First-principles data

Crystal; Symmetry; System; Method; Remark; Surface energy γ [J/m2]
ReIr3(0001) slab; P6_3/mmc; -; r²SCAN; -; 2.6
Ba3La4O9(0001) slab; R3; -; r²SCAN; may be polar; 0.8
BaPbS2(101) slab; I4_1/amd; -; r2SCAN+rVV10; -; 0.6
C54 titanium digermanide(111) slab; -; -; r2SCAN+rVV10; -; 1.5
ordered Sn0.1Si0.9(150) slab; C2/m; -; r²SCAN; -; 1.2
Ti6N7; R-3; (3-2-12) surface; r²SCAN; -; 1.4
CoAl3(110) slab; C2/m; non-spin-polarized; r²SCAN; -; 1.6
Tb4MgNi(100) slab; F-43m; non-spin-polarized; r²SCAN; -; 1.1
Ga2Ti4N3(01-15) slab; P-3m1; -; r²SCAN; -; 1.3
Ni5CuGe3; P63/mcm; (10-10) surface, no spin; r²SCAN; -; 1.3
LiVO2(OH)2(001) slab; P2_1; -; r2SCAN+rVV10; -; 0.3
Tl3Sc5O12(40-41) slab; R-3; -; r²SCAN; -; 0.9
Hf9Mo4P(21-30) slab; P6_3/mmc; -; r²SCAN; -; 2.2
MgTi6Ru7(3-2-12) slab; R-3; -; r²SCAN; -; 2.7
Y3Ni4(010) slab; Cmcm; -; r²SCAN; -; 1.3
LaNiIr(013) slab; Imma; non-spin-polarized; r²SCAN; -; 1.4